Simulation summary

Ge1 N8 Si3 Zr2 [R3m] by DFT (PBEsol) => volume 10.4 Å³/atom